First-principles data

Task: estimate the r²SCAN+rVV10 result for tetragonal SrZnBi2 in I4/mmm.
Answer: formation energy from the elements -0.5 eV atom⁻¹

Task: estimate the r²SCAN+rVV10 result for ZnRe2O8 in P-3m1.
Answer: formation energy from the elements -1.7 eV atom⁻¹

Q: What does HSE06 give for BaCaAl4O8 in Imm2?
A: The formation energy from the elements is -3.2 eV atom⁻¹.

Q: What does r2SCAN give for Ti4CrGe3 in P-31m?
A: The formation energy from the elements is -0.6 eV atom⁻¹.

Q: What does r2SCAN give for tetragonal Y8Ta8Pt48C in I4mm (spin-unpolarized)?
A: The formation energy from the elements is -0.9 eV atom⁻¹.

Q: What does r2SCAN give for tetragonal Nb8Zn in I4/mmm?
A: The formation energy from the elements is 0.0 eV atom⁻¹.

Task: estimate the r2SCAN result for MgAg3In3 in R3m.
Answer: formation energy from the elements -0.1 eV atom⁻¹

Q: What does HSE06+D3 give for chalcopyrite BeSiAs2?
A: The formation energy from the elements is -0.3 eV atom⁻¹.